First-principles data

When Mg3Pt4Cu (space group P4/mmm) is calculated with r2SCAN, the theoretical electronic band gap E_g with SOC included is 0.00 eV.
We ran r2SCAN on CaRh2B2 (space group #139) and found that its theoretical band-gap energy is 0.00 eV.
When Sr2ReO3N (space group #63) is calculated with r2SCAN, the D(E_F) is 0.29 per eV per atom.
When LaY2Cu2 (space group P4/mbm) is calculated with r2SCAN, the V_zz(La) is 7.57 ×10²¹ V/m², the La quadrupolar asymmetry parameter η_Q is 0.00, the unsigned quadrupole coupling constant (QCC) of La is 37.7 MHz, the highest nuclear quadrupole resonance frequency of lanthanum is 8.08 MHz, the V_zz(Y) is 7.44 ×10²¹ V/m² and the Y quadrupolar asymmetry parameter η_Q is 0.42.
We ran r2SCAN+rVV10 on LaMg3As3 (space group #148) and found that its Mg–As nearest-neighbor distance is 2.63 Å and its La–As nearest-neighbor distance is 3.06 Å.
We ran r2SCAN on Mg3Pt12Sb (space group P4/mmm) and found that its Im ε_inter at ħω = 0.5 eV is 57, its Im ε_inter at ħω = 0.75 eV is 34, its Im ε_inter at ħω = 1 eV is 34, its Im ε_inter at ħω = 1.25 eV is 34, its Im ε_inter at ħω = 1.5 eV is 41 and its Im ε_inter at ħω = 2 eV is 31.
We ran r2SCAN+rVV10 on C13H10Br2N2O (space group #15) and found that its n-type DOS effective mass is 2.2 m₀, its effective DOS N_c (T = 300 K) is 8.1e+19 cm⁻³, its energy distance from the lowest conduction band to the next is 0.15 eV, its hole effective mass m_h* is 8.1 m₀, its valence-band density-of-states effective mass is 12 m₀ and its 300 K effective density of valence-band states N_V is 1e+21 cm⁻³.
When Mg7Ga2Al2 (space group #12) is calculated with r2SCAN, the Im ε_inter at ħω = 3 eV is 7.0 and the Im ε_inter at ħω = 5 eV is 1.3.
We ran r2SCAN + SOC on LaCo2Ga2 (space group #139) and found that its Co orbital magnetic moment (spin quantization axis along c) is 0.065 μB and its Co orbital moment for magnetization along the a axis is 0.077 μB.
We ran r2SCAN on SrRu2Ge2B (space group #123) and found that its shear elastic modulus is 89.9 GPa, its elastic modulus (E) is 219 GPa, its Poisson ratio (ν) is 0.22, its density is 7.46 g/cm³, its inverse volume compressibility is 122 GPa and its universal anisotropy index A^U is 0.52.
We ran r2SCAN on Ca2AuAl (space group #38) and found that its bare intraband plasma frequency ħω_p is 4.78 eV, its lowest principal unscreened plasma frequency is 3.27 eV, its lowest plasmon energy ħω_pl is 10.10 eV, its −ε_1/ε_2 at 633 nm is 0.79, its fraction of incident sunlight absorbed by an opaque specimen is 32 % and its visible light transmission (VLT) through a 10 nm film is 47 %.
When Y9Ga5S21 (space group #146) is calculated with r2SCAN, the volume is 21.2 Å³/atom.